First-principles data

MACE-MPA-0 (machine-learned potential) run on ScAlO3 (R3c) (remark: without LO-TO splitting) finished: highest Γ-point phonon frequency = 694 1/cm
SevenNet-0+D3(BJ) (machine-learned potential) run on Sc2TiSiO7 (Cm) (remark: without LO-TO splitting) finished: highest Γ-point phonon frequency = 966 1/cm
Stillinger-Weber (force field) run on Hg5STe4 (Imm2) (remark: without LO-TO splitting) finished: highest Γ-point phonon frequency = 326 1/cm
revPBE+D3(BJ) run on Rb2ClI (P4/mmm) (remark: without LO-TO splitting) finished: highest Γ-point phonon frequency = 119 1/cm